Simulation summary

Task: estimate the r²SCAN result for CuAu-I InAlAs2 (remark: doubtful: it includes the strain energy of another functional's geometry).
Answer: mixing energy relative to InAs and AlAs in the F-43m structure 13.04 meV atom⁻¹

Q: What does r²SCAN give for In3AlAs4 [P-43m, no. 215] (remark: doubtful: it includes the strain energy of another functional's geometry)?
A: The mixing energy relative to InAs and AlAs in the F-43m structure is 9.119 meV atom⁻¹.